Computed values

isolated neutral He–Al diatomic system, unrestricted formalism, lowest electronic state obtained / scalar-relativistic r²SCAN / twice the total spin projection (2S_z) at 2 Å 1 / twice the total spin projection (2S_z) at 2.2 Å 1 / twice the total spin projection (2S_z) at 2.4 Å 1 / twice the total spin projection (2S_z) at 2.6 Å 1 / twice the total spin projection (2S_z) at 2.8 Å 1
isolated neutral Na–Rh diatomic system, unrestricted formalism, lowest electronic state obtained / scalar-relativistic r²SCAN / twice the total spin projection (2S_z) at 0.5 Å 0.00 / twice the total spin projection (2S_z) at 0.8 Å 0.00 / twice the total spin projection (2S_z) at 0.9 Å 0.00 / twice the total spin projection (2S_z) at 1 Å 0.00 / twice the total spin projection (2S_z) at 1.1 Å 0.00 / twice the total spin projection (2S_z) at 1.2 Å 0.00
isolated neutral Nb–Hf diatomic system, unrestricted formalism, lowest electronic state obtained / scalar-relativistic PBE0 (remark: unlike r2SCAN's) / twice the total spin projection (2S_z) at 1.8 Å 3
isolated neutral Ni–Cu diatomic system, unrestricted formalism, lowest electronic state obtained / scalar-relativistic r²SCAN / twice the total spin projection (2S_z) at 1.3 Å 1 / twice the total spin projection (2S_z) at 1.4 Å 1 / twice the total spin projection (2S_z) at 1.5 Å 1 / twice the total spin projection (2S_z) at 1.6 Å 1 / twice the total spin projection (2S_z) at 1.8 Å 1 / twice the total spin projection (2S_z) at 2 Å 1
isolated neutral Nb–Cd diatomic system, unrestricted formalism, lowest electronic state obtained / scalar-relativistic MP2 (remark: unlike r2SCAN's) / twice the total spin projection (2S_z) at 0.9 Å 5 / twice the total spin projection (2S_z) at 1 Å 5 / twice the total spin projection (2S_z) at 1.1 Å 5 / twice the total spin projection (2S_z) at 1.2 Å 5
isolated neutral Zn–Pd diatomic system, unrestricted formalism, lowest electronic state obtained / scalar-relativistic r²SCAN (remark: spin-contaminated, so the true ground state's may differ) / twice the total spin projection (2S_z) at 0.3 Å 0.00
isolated neutral Al–Mo diatomic system, unrestricted formalism, lowest electronic state obtained / scalar-relativistic r²SCAN / twice the total spin projection (2S_z) at 0.5 Å 1 / twice the total spin projection (2S_z) at 0.6 Å 1 / twice the total spin projection (2S_z) at 0.8 Å 1 / twice the total spin projection (2S_z) at 0.9 Å 1 / twice the total spin projection (2S_z) at 1 Å 1 / twice the total spin projection (2S_z) at 1.1 Å 1
an isolated pair of neutral S and Ba atoms, lowest electronic state found, spin-unrestricted / scalar-relativistic r²SCAN / twice the total spin projection (2S_z) at 2.2 Å 0.00
an isolated pair of neutral Na and Ru atoms, lowest electronic state found, spin-unrestricted / scalar-relativistic r²SCAN (remark: spin-contaminated, so the true ground state's may differ) / twice the total spin projection (2S_z) at 0.2 Å 1 / twice the total spin projection (2S_z) at 0.8 Å 1 / twice the total spin projection (2S_z) at 1.6 Å 1
an isolated pair of neutral In and Lu atoms, lowest electronic state found, spin-unrestricted / scalar-relativistic LDA (remark: unlike r2SCAN's) / twice the total spin projection (2S_z) at 1.4 Å 2
an isolated pair of neutral Mo and Ir atoms, lowest electronic state found, spin-unrestricted / scalar-relativistic CCSD(T) (remark: unlike r2SCAN's) / twice the total spin projection (2S_z) at 0.45 Å 5
an isolated pair of neutral Ar and Tc atoms, lowest electronic state found, spin-unrestricted / scalar-relativistic r²SCAN / twice the total spin projection (2S_z) at 2 Å 5 / twice the total spin projection (2S_z) at 2.2 Å 5 / twice the total spin projection (2S_z) at 2.4 Å 5 / twice the total spin projection (2S_z) at 2.6 Å 5 / twice the total spin projection (2S_z) at 2.8 Å 5 / twice the total spin projection (2S_z) at 3 Å 5
isolated neutral Te–Tl diatomic system, unrestricted formalism, lowest electronic state obtained / scalar-relativistic r²SCAN / twice the total spin projection (2S_z) at 0.4 Å 3 / twice the total spin projection (2S_z) at 0.45 Å 3 / twice the total spin projection (2S_z) at 0.5 Å 3 / twice the total spin projection (2S_z) at 0.6 Å 5 / twice the total spin projection (2S_z) at 0.7 Å 3 / twice the total spin projection (2S_z) at 0.8 Å 3
isolated neutral Al–Ga diatomic system, unrestricted formalism, lowest electronic state obtained / scalar-relativistic r²SCAN / twice the total spin projection (2S_z) at 0.2 Å 2 / twice the total spin projection (2S_z) at 0.25 Å 0.00 / twice the total spin projection (2S_z) at 0.3 Å 0.00 / twice the total spin projection (2S_z) at 0.35 Å 0.00 / twice the total spin projection (2S_z) at 0.4 Å 0.00 / twice the total spin projection (2S_z) at 0.45 Å 0.00
isolated neutral Ni–Sb diatomic system, unrestricted formalism, lowest electronic state obtained / scalar-relativistic r²SCAN / twice the total spin projection (2S_z) at 0.3 Å 1 / twice the total spin projection (2S_z) at 0.35 Å 1 / twice the total spin projection (2S_z) at 0.4 Å 1 / twice the total spin projection (2S_z) at 0.45 Å 1 / twice the total spin projection (2S_z) at 0.5 Å 1 / twice the total spin projection (2S_z) at 0.6 Å 1
an isolated pair of neutral He and Cd atoms, lowest electronic state found, spin-unrestricted / scalar-relativistic CCSD(T) (remark: unlike r2SCAN's) / twice the total spin projection (2S_z) at 0.3 Å 0.00